Sr$_4$Ga$_6$O$_{12}$Te (I-43m)
functional: LC-ωPBE
calculated band gap E$_g$: 8.22 eV

Nb$_2$VMoC$_4$ (R3m)
functional: DFT (PBEsol)
calculated band gap E$_g$: 0.00 eV

Ba2TlTaO6 (Fm-3m), +0.8% uniaxial strain along [001]
functional: DFT (r2SCAN)
calculated band gap E$_g$: 2.89 eV

NiGe$_2$ (Pnnm)
functional: hybrid DFT (HSE06)
calculated band gap E$_g$: 0.00 eV